Calculated properties

r2SCAN predicts that a largely disordered LuW gate electrode on a-Al<sub>2</sub>O<sub>3</sub>, with 4.5 interfacial O atoms per nm² (remark: a learned potential made the glass) has a vacuum work function of the separated metal slab of 3.262 eV.

r2SCAN predicts that largely disordered MoSr on amorphous HfO2 with 7 O/nm² between them (remark: a learned potential made the glass) has a vacuum work function of the separated metal slab of 2.873 eV.

r2SCAN predicts that a crystalline Nb<sub>3</sub>TaC<sub>4</sub> gate electrode on a-ZrO<sub>2</sub>, with 2 interfacial O atoms per nm² (remark: a learned potential made the glass) has a vacuum work function of the separated metal slab of 5.517 eV and a work of adhesion W<sub>ad</sub> for rigid separation of 3.714 J m-2.

r2SCAN predicts that a crystalline CrNb gate electrode on a-ZrO<sub>2</sub> (remark: a learned potential made the glass) has a vacuum work function of the separated metal slab of 3.815 eV and a work of adhesion W<sub>ad</sub> for rigid separation of 3.077 J m-2.

r2SCAN predicts that an Au<sub>3</sub>Ba gate electrode on a-Al<sub>2</sub>O<sub>3</sub> (remark: a learned potential made the glass) has a vacuum work function of the separated metal slab of 2.162 eV and a work of adhesion W<sub>ad</sub> for rigid separation of 1.179 J m-2.

r2SCAN gives a CrSi<sub>3</sub> gate electrode on a-ZrO<sub>2</sub> (remark: a learned potential made the glass) a vacuum work function of the separated metal slab of 4.723 eV and a work of adhesion W<sub>ad</sub> for rigid separation of 1.795 J m-2.

r2SCAN gives a crystalline HfWC<sub>2</sub> gate electrode on a-Al<sub>2</sub>O<sub>3</sub>, with 7 interfacial O atoms per nm² (remark: a learned potential made the glass) a vacuum work function of the separated metal slab of 4.884 eV.

r2SCAN gives Ag3Sr on amorphous ZrO2 (remark: a learned potential made the glass) a vacuum work function of the separated metal slab of 2.525 eV and a work of adhesion W<sub>ad</sub> for rigid separation of 1.777 J m-2.